Formula; Space group; Case; Theory; Result
InBiO2; P63/mmc; (0001) surface plane, a half layer of Bi termination above O; DFT (r2SCAN); work function 3.45 eV
Sc5Ge2Te2; Cmce; (001) surface, ending in half a plane of ScTe2 over Ge; DFT (r2SCAN); magnetic moment within the atomic spheres of the uppermost Sc atoms 0.42 μB
GaNb2C; R3m; (0001) surface plane, Nb termination above C; DFT (r2SCAN); work function 4.77 eV
α-Co2SiO4; -; (100) surface plane, Co termination above 2 O; r2SCAN+U; "offset of occupied surface levels above the VB edge 0.19 eV; unoccupied surface-state position below the conduction band edge 0.42 eV; azimuthally averaged tensile surface stress -1.8 N/m"